Computed values

Within TPSS, TaVNb2O10 [Pm] (remark: doubtful: it includes the strain energy of another functional's geometry) is found to have a ΔEf of -2.5 eV/atom.

Within PET-MAD-S 1.6 (machine-learned potential), ordered W0.5Mo0.5Si2 [Cmme] is found to have a ΔEf of -0.4 eV/atom.

Within PW91, CoNiAl2 [P21] (remark: doubtful: it includes the strain energy of another functional's geometry) is found to have a ΔEf of -0.5 eV/atom.

Within LDA, SiGeS2Se2 [P1] is found to have a ΔEf of -0.4 eV/atom.

HfZrTiGeO8 [Pmmm] was studied in PBE, where its ΔEf equals -2.9 eV/atom.

CuNi3Al4 [Im-3m] was studied in MACE-MPA-0 (machine-learned potential), where its ΔEf equals -0.6 eV/atom.

Within PBE, YNi2P2 [I4/mmm] (remark: doubtful: it includes the strain energy of another functional's geometry) is found to have a ΔEf of -1.0 eV/atom.

defect chalcopyrite CdGa2Se4 was studied in LDA, where its ΔEf equals -0.6 eV/atom.

In experiments on HfSiO4 (hafnon (zircon structure), I41/amd), the formation enthalpy is -3.5422 eV/atom (298 K, drop solution calorimetry). HfSiO4 [P2_1] was studied in PBE (remark: doubtful: it includes the strain energy of another functional's geometry), where its ΔEf equals -3.0 eV/atom.

A 2D sheet of TaWMoS6 [Cm] (1-layer-thick film) was studied in r2SCAN+rVV10, where its ΔEf equals -1.0 eV/atom.

In experiments on IrO2 (P42/mnm), the formation enthalpy is -240.16 kJ/mol (298 K). anatase IrO2 was studied in r2SCAN+D3(BJ), where its ΔEf equals -0.6 eV/atom.

Ca4SnPbO8 [P2/m] was studied in PBEsol (remark: doubtful: it includes the strain energy of another functional's geometry), where its ΔEf equals -2.4 eV/atom.